| formula | case | theory | remark | result |
|---|---|---|---|---|
| gas-phase reaction NbPhF4 → NbF4 + Ph | - | a collision-limit estimate on CCSD(T)//PBE0-D3(BJ) | not checked against measurements | upper-limit estimate of log10(k$_{∞}$ / s⁻¹) at T = 200 °C -11.4; upper-limit estimate of log10(k$_{∞}$ / s⁻¹) at T = 300 °C -6.0; upper-limit estimate of log10(k$_{∞}$ / s⁻¹) at T = 400 °C -2.2 |
| the gas-phase reaction Se(vinyl)2 → Se(vinyl) + vinyl | - | a collision-limit estimate on ωB97M(2)//PBE0-D3(BJ) | not checked against measurements | upper-limit estimate of log10(k$_{∞}$ / s⁻¹) at T = 200 °C -14.9; upper-limit estimate of log10(k$_{∞}$ / s⁻¹) at T = 300 °C -9.0; upper-limit estimate of log10(k$_{∞}$ / s⁻¹) at T = 400 °C -4.9 |
| gas-phase reaction NbF4(OH) → NbF4 + OH | - | a collision-limit estimate on ωB97M(2)//PBE0-D3(BJ) | not checked against measurements | upper-limit estimate of log10(k$_{∞}$ / s⁻¹) at T = 200 °C -28.6; upper-limit estimate of log10(k$_{∞}$ / s⁻¹) at T = 300 °C -20.5; upper-limit estimate of log10(k$_{∞}$ / s⁻¹) at T = 400 °C -14.8 |
| gas-phase reaction Ga(NMe2)2(OiPr) → Ga(NMe2)2 + OiPr | - | a collision-limit estimate on ωB97M-V//PBE0-D3(BJ) | not checked against measurements | upper-limit estimate of log10(k$_{∞}$ / s⁻¹) at T = 200 °C -22.2; upper-limit estimate of log10(k$_{∞}$ / s⁻¹) at T = 300 °C -14.8; upper-limit estimate of log10(k$_{∞}$ / s⁻¹) at T = 400 °C -9.6 |
| gas-phase reaction La(iPr-fmd)3 → La(iPr-fmd)2 + iPr-fmd | iPr-fmd: N,N'-diisopropylformamidinato | a collision-limit estimate on ωB97M-V//PBE0-D3(BJ) | not checked against measurements | upper-limit estimate of log10(k$_{∞}$ / s⁻¹) at T = 200 °C -32.6; upper-limit estimate of log10(k$_{∞}$ / s⁻¹) at T = 300 °C -23.0; upper-limit estimate of log10(k$_{∞}$ / s⁻¹) at T = 400 °C -16.2 |
| the gas-phase reaction [MoBr4]2 → 2 MoBr4 | - | a collision-limit estimate on PBE0-D3(BJ) | not checked against measurements; a ground state's spin is unsure | upper-limit estimate of log10(k$_{∞}$ / s⁻¹) at T = 200 °C 12.9 |
| the gas-phase reaction BiH2Me → BiH2 + Me | - | a collision-limit estimate on PBE0-D3(BJ) | not checked against measurements | upper-limit estimate of log10(k$_{∞}$ / s⁻¹) at T = 200 °C -4.8; upper-limit estimate of log10(k$_{∞}$ / s⁻¹) at T = 300 °C -0.9; upper-limit estimate of log10(k$_{∞}$ / s⁻¹) at T = 400 °C 1.8 |
| gas-phase reaction BF2Cl → BF2 + Cl | - | a collision-limit estimate on PBE0-D3(BJ) | not checked against measurements | upper-limit estimate of log10(k$_{∞}$ / s⁻¹) at T = 200 °C -38.5; upper-limit estimate of log10(k$_{∞}$ / s⁻¹) at T = 300 °C -28.8; upper-limit estimate of log10(k$_{∞}$ / s⁻¹) at T = 400 °C -22.0 |